First-principles data

## Cu$_2$Ti (space group P6/mmm, No. 191), Nb on the Ti site, 1 in 9
LDA results
remark: doubtful: it includes the strain energy of another functional's geometry
substitution energy: 0.24 eV

## Br$_2$Cl$_4$KRbZr (space group I$\bar{4}$, No. 82)
MACE-MPA-0 (machine-learned potential) results
bulk modulus B: 5 GPa

## Br$_6$CsMnY (space group P312, No. 149), (11$\bar{2}$0) face, 3.5 Å film
r²SCAN+rVV10 results
surface energy per unit area: 0.21 J m⁻²

## kesterite Cu$_2$GeTe$_4$Zn, Si on the Te site, 1 in 16
LDA results
remark: doubtful: it includes the strain energy of another functional's geometry
substitution energy: 1.49 eV

## GeNbTi (space group P4/nmm, No. 129), Mn on the Ti site, 1 in 8
r²SCAN+rVV10 results
remark: doubtful: it includes the strain energy of another functional's geometry
substitution energy: 0.81 eV

## CuRh$_9$Ti$_2$ (space group P4/mmm, No. 123), neutral Rh vacancy (site 1 of 4), 48-atom cell
r²SCAN results
mean outward NN displacement Δr around the defect: -0.024 Å
largest displacement magnitude among host-lattice atoms: 0.033 Å

## AsSeCl (space group C2/m), sheet, 1 layer
HSE06+D3 results
calculated energy gap: 1.83 eV

## Ag$_2$O$_6$TeZn$_2$ (space group C2/m, No. 12), (010) face, 13.8 Å film
mBEEF results
remark: doubtful: it includes the strain energy of another functional's geometry
surface energy per unit area: 0.54 J m⁻²

## CaHfNi$_2$ (space group P4/mmm, No. 123), (110) face, 6.8 Å film
OFR2 results
N(E) within ~0.2 eV of E$_F$: 0.664 states/eV per atom

## MoO$_6$TaV (space group P$\bar{4}$2$_1$m, No. 113)
MACE-MPA-0 (machine-learned potential) results
remark: doubtful: it relaxed to a cell whose proportions differ from the given one's by over 8%
bulk modulus B: 192 GPa

## Cr$_5$V$_3$ (space group Im$\bar{3}$m, No. 229), neutral Cr vacancy (next to 2 Cr and 6 V), 32-atom cell, Cr-rich
MACE-MPA-0 (machine-learned potential) results
E$_f$: 2.99 eV

## lutetium pyrosilicate (space group P4$_1$2$_1$2, No. 92), neutral O vacancy (site 3 of 4), 44-atom cell, from the pure elements
rev-vdW-DF2 results
remark: doubtful: it includes the strain energy of another functional's geometry
E$_f$: 5.80 eV